Simulation summary

compound  space group  case  method  remark  result
Fr2ZnSe2  Ibam  -  DD-r2SCANH  -  calculated widest gap near the Fermi level 3.481 eV; calculated gap between filled and empty levels 3.481 eV
Ba-Cd compound BaCd$_{2}$  Imma, no. 74  substitutional La on the Ba site, site fraction 1/8  HSE06  -  density of states within about 0.4 eV of the Fermi level 0.690 states/eV per atom
Cu$_{4}$Zr$_{2}$TeS$_{5}$  Cm, no. 8  -  r²SCAN  doubtful: the gap is so narrow that the bands may be inverted  electron effective mass 0.56 m_e
Ti-Nb-Co-Cu compound TiNbCo$_{2}$Cu  Pmc2$_{1}$, no. 26  -  LDA  -  volume 13 Å³/atom
copper molybdenum oxide CuMoO$_{4}$  Cmcm, no. 63  -  HSE03  doubtful  hole mass (harmonic mean over directions) 3.657 m_e
Sr-Rh-Ga compound SrRhGa$_{3}$  I4mm, no. 107  neutral Ga monovacancy (5-fold site), supercell size: 25 atoms  r2SCAN+D3(BJ)-ATM  -  density of states within about 0.4 eV of the Fermi level 0.498 states/eV per atom
(11$\bar{2}$0) BaMoSbO$_{6}$ surface  P312, no. 149  film 10.8 angstroms in thickness  HSE06  -  ionization potential 7.0 eV
yttrium nickel fluoride Y$_{2}$NiF$_{8}$  C2/m, no. 12  (110) facet, film 11.0 angstroms in thickness  LDA  doubtful: it includes the strain energy of another functional's geometry  surface energy 1.3 J/m2